Computed values

| Crystal | Symmetry | Case | Method | Remark | Result |
|---|---|---|---|---|---|
| c-Si | - | Pt at a substitutional site adjacent to As at a substitutional site, 0 charge state, S = 1/2, symmetry close to Cs | DD-PBE0 on HSE06 geometries | - | spin population summed over all As atoms 0.02 electrons; spin population summed over all Pt atoms 0.22 electrons; spin population summed over all Si atoms 0.76 electrons |
| m-O2Zr | - | substitutional As on the O site, 0 charge state, spin-1/2, at the O site with 3 Zr neighbors at an average distance of 2.09 Å, near-C1 symmetry | HSE06 | this charge is never the stable one | spin population summed over all As atoms 0.56 electrons; spin population summed over all O atoms 0.31 electrons; spin population summed over all Zr atoms 0.12 electrons |
| 4H-CSi | #186 | H at an interstitial site adjacent to substitutional As on the Si site, 4H, Si(k) site, q = +1, S = 1/2, approx. Cs symmetry | HSE06 | this charge is never the stable one | spin population summed over all As atoms 0.38 electrons; spin population summed over all C atoms 0.35 electrons; spin population summed over all H atoms 0.12 electrons; spin population summed over all Si atoms 0.15 electrons |
| zinc-blende AsGa | #216 | C at an interstitial site, charge state 0, S = 1, approximately Cs symmetry | DD-PBE0 on HSE06 geometries | - | spin population summed over all As atoms 0.97 electrons; spin population summed over all C atoms 0.74 electrons; spin population summed over all Ga atoms 0.29 electrons |
| low quartz (O2Si) | - | substitutional B on the Si site adjacent to substitutional As on the Si site, q = +1, S = 1/2, approximately C1 symmetry | r²SCAN on HSE06 geometries | HSE06, which gave the structure, may spread the hole too far | spin population summed over all As atoms 0.00 electrons; spin population summed over all B atoms -0.02 electrons; spin population summed over all O atoms 1.03 electrons; spin population summed over all Si atoms -0.01 electrons |
| monoclinic HfO2 | - | substitutional As on the Hf site, q = 0, S = 1/2, approximately C1 symmetry | HSE06 | this charge is never the stable one | spin population summed over all As atoms 0.34 electrons; spin population summed over all Hf atoms 0.02 electrons; spin population summed over all O atoms 0.64 electrons |
| β-N4Si3 | #176 | substitutional As on the Si site, q = -2, S = 1/2, approximately C1 symmetry | PBEsol on HSE06 geometries | this charge is never the stable one | spin population summed over all As atoms 0.52 electrons; spin population summed over all N atoms 0.37 electrons; spin population summed over all Si atoms 0.12 electrons |
| cubic diamond (C) | - | As-vacancy complex, charge state +1, total spin 1, approximate point group D3d | DD-PBE0 on HSE06 geometries | - | spin population summed over all As atoms -0.01 electrons; spin population summed over all C atoms 2.01 electrons |
| wurtzite GaN | - | substitutional As on the N site, q = +1, S = 1/2, approximately C1 symmetry | HSE06 | - | spin population summed over all As atoms 0.40 electrons; spin population summed over all Ga atoms 0.11 electrons; spin population summed over all N atoms 0.49 electrons |